Ca2Co4Ge3P in P4mm, neutral Ge-on-P antisite defect, supercell size: 40 atoms / DFT-r2SCAN / average outward movement of the atoms coordinating the defect site: 0.088 Å / maximum host-atom displacement Δr_max: 0.088 Å
K2PbHfSe4 (potassium lead hafnium selenide) in P2/m, neutral Pb vacancy defect, supercell size: 32 atoms / DFT-r2SCAN / average outward movement of the atoms coordinating the defect site: 0.011 Å / maximum host-atom displacement Δr_max: 0.157 Å